Computed values

When the neutral cadmium self-interstitial (Cd_i) in trigonal Cd3S2Se (P3m1) (pure-element reservoirs, 24-atom supercell) is calculated with GGA-PBE, the defect formation enthalpy ΔHf is 2.28 eV.
When a neutral fluorine interstitial defect (F_i) in monoclinic GeSi3 (C2) (Si-rich limit, 24-atom supercell) is calculated with LDA (remark: doubtful: it includes the strain energy of another functional's geometry), the defect formation enthalpy ΔHf is -2.68 eV.
We ran LAK on a neutral In-on-Ga antisite in InGaAl2N4 (Pm) (32-atom cell, from the pure elements) (remark: doubtful: it includes the strain energy of another functional's geometry) and found that its defect formation enthalpy ΔHf is 1.84 eV.
We ran MACE-MPA-0 (machine-learned potential) on a neutral boron vacancy (V_B) in wurtzite BN (biaxially strained by +1.5% in the (0001) plane, supercell of 36 atoms, boron-rich) and found that its defect formation enthalpy ΔHf is 4.51 eV.
When the neutral carbon self-interstitial (C_i) in trigonal NbTaCN (P3m1) (pure-element reservoirs, 36-atom supercell) is calculated with r²SCAN, the defect formation enthalpy ΔHf is 0.84 eV.
We ran r2SCAN+rVV10 on a neutral nitrogen vacancy (V_N) (next to 5 Hf and 1 Zr) in tetragonal ZrHf4N5 (I4/m) (pure-element reservoirs, 30-atom supercell) (remark: doubtful: it includes the strain energy of another functional's geometry) and found that its defect formation enthalpy ΔHf is 3.83 eV.
When a neutral oxygen vacancy (V_O) (site 2 of 4) in tohdite (HAl5O8) (pure-element reservoirs, 28-atom supercell) is calculated with LDA (remark: doubtful: it includes the strain energy of another functional's geometry), the defect formation enthalpy ΔHf is 7.30 eV.
When a neutral molybdenum antisite on the niobium site (Mo_Nb) (site 2 of 2) in trigonal MoNbN2 (P3m1) (pure-element reservoirs, 32-atom supercell) is calculated with GGA-PBE, the defect formation enthalpy ΔHf is 1.11 eV.
We ran r2SCAN+D3(BJ) on a neutral tin antisite on the germanium site (Sn_Ge) (next to 3 Si and 1 Sn) in tetragonal SnSi7Ge8 (I-4m2) (pure-element reservoirs, 32-atom supercell) (remark: doubtful: it includes the strain energy of another functional's geometry) and found that its defect formation enthalpy ΔHf is 0.63 eV.
We ran PET-MAD-S 1.6 (machine-learned potential) on a neutral silicon vacancy (V_Si) (next to 3 Pd, 2 Pt, 5 Si and 3 Ti) in monoclinic Pd3Pt2Ti3Si8 (Pm) (pure-element reservoirs, 32-atom supercell) and found that its defect formation enthalpy ΔHf is 0.63 eV.
When a neutral oxygen vacancy (V_O) (site 5 of 5) in monoclinic NbTaO5 (Pm) (pure-element reservoirs, 28-atom supercell) is calculated with SevenNet-l3i5 (machine-learned potential), the defect formation enthalpy ΔHf is 5.00 eV.
When a neutral germanium vacancy (V_Ge) (site 2 of 3) in monoclinic SnGe3Si2N8 (Pm) (pure-element reservoirs, 28-atom supercell) is calculated with GGA-PBE, the defect formation enthalpy ΔHf is 8.77 eV.
We ran LDA on a neutral lanthanum vacancy (V_La) in fcc La (Fm-3m) (pure-element reservoirs, 36-atom supercell) (remark: doubtful: it includes the strain energy of another functional's geometry) and found that its defect formation enthalpy ΔHf is 1.69 eV.
We ran GGA-PBE on a neutral lithium antisite on the gold site (Li_Au) in cubic AuLi3 (Fm-3m) (Au-rich limit, 32-atom supercell) (remark: doubtful: it includes the strain energy of another functional's geometry) and found that its defect formation enthalpy ΔHf is 2.40 eV.
When a neutral O vacancy (site 3 of 3) in Ga2TiO5 (C2/c) (32-atom cell, from the pure elements) is calculated with GGA-PBEsol (remark: doubtful: it includes the strain energy of another functional's geometry), the defect formation enthalpy ΔHf is 4.88 eV.
We ran MACE-MPA-0 (machine-learned potential) on a neutral O interstitial in SrAl4O7 (C2/c) (24-atom cell, from the pure elements) and found that its defect formation enthalpy ΔHf is 0.91 eV.
We ran r²SCAN on a neutral nitrogen vacancy (V_N) in willemite-II Si3N4 (Si-rich limit, 28-atom supercell) (remark: doubtful: it includes the strain energy of another functional's geometry) and found that its defect formation enthalpy ΔHf is 3.85 eV.
We ran rev-vdW-DF2 on a neutral Mg-on-Sn antisite (site 2 of 2) in MgSn3O4 (I4mm) (32-atom cell, from the pure elements) and found that its defect formation enthalpy ΔHf is -1.92 eV.
When a neutral barium vacancy (V_Ba) in tetragonal SrBaCl4 (P4/mmm) (pure-element reservoirs, 24-atom supercell) is calculated with MACE-MPA-0 (machine-learned potential), the defect formation enthalpy ΔHf is 9.43 eV.
We ran GGA-PBEsol on a neutral gallium antisite on the indium site (Ga_In) in trigonal GaInPAs (P3m1) (pure-element reservoirs, 36-atom supercell) and found that its defect formation enthalpy ΔHf is -0.46 eV.
When a neutral Cu interstitial in Ga3Al4P7 (R3m) (42-atom cell, from the pure elements) is calculated with LDA (remark: doubtful: it includes the strain energy of another functional's geometry), the defect formation enthalpy ΔHf is 1.77 eV.
We ran MACE-MPA-0 (machine-learned potential) on a neutral germanium vacancy (V_Ge) (next to 1 C) in hexagonal Ge3C (P63mc) (Ge-rich limit, 32-atom supercell) and found that its defect formation enthalpy ΔHf is 0.31 eV.
When a neutral copper vacancy (V_Cu) in orthorhombic Al3CuNi2 (Cmmm) (pure-element reservoirs, 24-atom supercell) is calculated with GGA-PBEsol, the defect formation enthalpy ΔHf is 0.38 eV.
We ran MACE-MPA-0 (machine-learned potential) on a neutral oxygen vacancy (V_O) in γ-AlLiO2 (pure-element reservoirs, 32-atom supercell) and found that its defect formation enthalpy ΔHf is 6.75 eV.